Calculated properties

According to r2SCAN, Nb8Pd (space group Fmmm) has a near-Fermi-level density of states (DOS, window half-width ≈ 0.2 eV) of 0.920 states/eV per atom.
At the r2SCAN+SOC level, a (100)-oriented VRuAg2 surface (space group P4/nmm, tetragonal) (t_film = 8.8 Å) shows a near-Fermi-level density of states (DOS, window half-width ≈ 0.2 eV) of 0.461 states/eV per atom.